Calculated properties

[GGA-PBE] orthorhombic LiCuInS3 (space group #44), at 4.5 GPa: mean atomic volume = 17.9 A^3/atom
[GGA-PBEsol] tetragonal Fe7Co4Ni3 (space group #123), at 16 GPa: mean atomic volume = 10.3 A^3/atom